Calculated properties

formula; symmetry; case; theory; remark; result
trigonal Al1 Ru3 Sc2; P-3m1, trigonal; -; GGA-PBE; -; "near-Fermi-level density of states (DOS, window half-width ≈ 0.4 eV) 0.862 states/eV per atom; Voigt–Reuss–Hill shear modulus 62.55 GPa; modulus of elasticity (Hill average) 165.9 GPa; highest zone-center phonon frequency of the computed cell 276.1 cm⁻¹; free-carrier plasma energy averaged over all directions 4.528 eV; intraband plasma frequency ωp (E ∥ ab) 4.538 eV"
L12 ScPd3; Pm-3m; Si substituting for Pd, 1 in 24; GGA-PBEsol; -; near-Fermi-level density of states (DOS, window half-width ≈ 0.4 eV) 0.294 states/eV per atom
orthorhombic Au2 Hg6 O1 S3; Pmm2, orthorhombic; -; LDA; -; near-Fermi-level density of states (DOS, window half-width ≈ 0.4 eV) 0.374 states/eV per atom
tetragonal Ca1 Ge1 H1 Ni1; P4/nmm, tetragonal; -; vdW-DF-C09; -; near-Fermi-level density of states (DOS, window half-width ≈ 0.4 eV) 0.381 states/eV per atom
trigonal C4 Si2 Ta1 Ti1; P3m1, trigonal; substitutional Al impurity at the Si site (site 1 of 2), 25% Al substitution; GGA-PBEsol; -; near-Fermi-level density of states (DOS, window half-width ≈ 0.4 eV) 0.289 states/eV per atom
orthorhombic Al1 Ba2 Sb1; Amm2, orthorhombic; -; GGA-PBEsol; doubtful: the average over energy may be far from the value at the Fermi level itself, and can even change the other way; near-Fermi-level density of states (DOS, window half-width ≈ 0.4 eV) 0.659 states/eV per atom
trigonal Ga2 N1 P1; P3m1, trigonal; substitutional S impurity at the N site, doped with 25% sulfur and biaxially strained by -2% in the (0001) plane; GGA-PBE; -; near-Fermi-level density of states (DOS, window half-width ≈ 0.4 eV) 0.132 states/eV per atom
monoclinic As1 Ga2 N1; Cm, monoclinic; -; r2SCAN+D3(BJ)-ATM; -; near-Fermi-level density of states (DOS, window half-width ≈ 0.4 eV) 0.035 states/eV per atom
rhombohedral La1 O6 Ru2 Sb1; R3, rhombohedral; -; GGA-PBEsol; doubtful: the average over energy may be far from the value at the Fermi level itself, and can even change the other way; near-Fermi-level density of states (DOS, window half-width ≈ 0.4 eV) 0.643 states/eV per atom
ZrSnSe4; P2/m; In substituting for Sn, 1 in 4; PBE+D3(BJ); doubtful; near-Fermi-level density of states (DOS, window half-width ≈ 0.4 eV) 0.292 states/eV per atom
trigonal Co2 Ir1; P-3m1, trigonal; neutral antisite Co on the Ir sublattice, 27 atoms per supercell; GGA-PBEsol; not the ground state; "near-Fermi-level density of states (DOS, window half-width ≈ 0.4 eV) 1.318 states/eV per atom; spin polarisation of the electronic states near the Fermi level -30.91 %; net spin magnetic moment per cell 32.3 Bohr magnetons; largest atomic spin magnetic moment 1.692 Bohr magnetons"
monoclinic Co1 Ge1 Ni3 Si3; Pm, monoclinic; neutral antisite Ge on the Ni sublattice (next to 2 Co, 2 Ge, 2 Ni and 4 Si), 32 atoms per supercell; r2SCAN+rVV10; -; near-Fermi-level density of states (DOS, window half-width ≈ 0.4 eV) 0.321 states/eV per atom